DFT results

Formula & Symmetry & System & Method & Remark & Isotropic hyperfine parameter a for ¹⁷O [MHz] & Anisotropic ¹⁷O hyperfine coupling constant b (A∥ = a + 2b) [MHz] \\
\hline
monoclinic HfO2 & P21/c & Lu on Hf's site next to interstitial Cu, charge +1, spin 1/2, about C1 symmetry, nucleus: O with 1 Cu at 1.92 Å and 3 Hf at 2.14 to 2.21 Å, 1.92 Å from the atom with the most spin & r2SCAN on HSE06 geometries & in a test radical the isotropic part was over 25% off the all-electron value & -43.7 & -18.3 \\